## PdNi(100) [C2/m, #12], 12.8 Å thick film
LDA results
E_vac − EF: 5.34 eV

## HfTiSi2(010) [P21/m, #11], 5.5 Å thick film
PBE results
E_vac − EF: 3.98 eV